Calculated properties

formula & space group & system & functional & remark & result \\
\hline
PbSnF4 & C2221, No. 20 & Sb(Sn) center, 1 in 4 & PBEsol & doubtful & mean distance from the doped site to its 4 nearest neighbours 2.140 Å \\
InCu7O4 & C2/m, No. 12 & F(O) center (4-fold site), 1 in 12 & PBEsol & - & mean distance from the doped site to its 4 nearest neighbours 2.239 Å; change in volume per atom -5.872 % \\
Li2PbGeS4 & I-42m, No. 121 & Ga(Ge) center, 1 in 4 & r²SCAN & doubtful: two programs disagree under PBEsol & mean distance from the doped site to its 4 nearest neighbours 2.266 Å \\
NaCu7O4 & C2/m, No. 12 & F(O) center (4-fold site), 1 in 8 & PBEsol & - & mean distance from the doped site to its 4 nearest neighbours 2.177 Å; change in volume per atom -1.602 % \\
ordered Hf0.75Zr0.25O2 & P-42m, No. 111 & Sc(Hf) center (site 2 of 2), 1 in 6 & PBEsol & doubtful & mean distance from the doped site to its 4 nearest neighbours 2.083 Å \\
HfSnZr2O6S2 & Fmm2, No. 42 & Cu(Zr) center, 1 in 4 & PBEsol & - & mean distance from the doped site to its 4 nearest neighbours 2.145 Å; change in volume per atom 7.065 % \\
NbC & F-43m & Sb substituting for Nb, 1 in 16 & PBE & doubtful & mean distance from the doped site to its 4 nearest neighbours 2.164 Å \\
beta-quartz-type BeF2 & - & Sb(Be) center, 1 in 9 & PBEsol & - & mean distance from the doped site to its 4 nearest neighbours 2.210 Å; change in volume per atom 3.395 % \\
TiPN3 & C2/c, No. 15 & Si(P) center, 1 in 8 & PBEsol & - & mean distance from the doped site to its 4 nearest neighbours 1.743 Å \\
ordered Ge0.4Si0.6 & C2/m, No. 12 & Co(Si) center (site 2 of 3), 16.7% Co & r²SCAN & - & mean distance from the doped site to its 4 nearest neighbours 2.355 Å; change in volume per atom -12.18 % \\
ZnCl2 & I-42d, No. 122 & Au(Zn) center, 1 in 10 & PBEsol & - & mean distance from the doped site to its 4 nearest neighbours 2.405 Å; change in volume per atom 7.786 % \\
ordered Ge0.25Si0.75 & Pmm2, No. 25 & Ga(Si) center (site 6 of 6), 11.1% Ga & PBEsol & doubtful & mean distance from the doped site to its 4 nearest neighbours 2.414 Å; change in volume per atom 1.256 % \\
SnO & - & Sb(Sn) center in a sheet, 25% Sb & PBEsol & doubtful & mean distance from the doped site to its 4 nearest neighbours 2.131 Å; change in area per atom 0.114 % \\
CuAlAsBr & I212121, No. 24 & Pb(Al) center, under -1.6% of biaxial strain in the (001) plane (on the ordered crystal's own axes), 12.5% Pb & PBE & - & mean distance from the doped site to its 4 nearest neighbours 3.039 Å; change in volume per atom 7.626 % \\
CdHgTe2 & R3m & In substituting for Cd, 14.3% In & PBEsol & - & mean distance from the doped site to its 4 nearest neighbours 2.840 Å; change in volume per atom 1.193 % \\
Ta2Si3C5 & R3m & Ga substituting for Si (site 3 of 3), 16.7% Ga & PBEsol & - & mean distance from the doped site to its 4 nearest neighbours 2.044 Å; change in volume per atom -0.649 % \\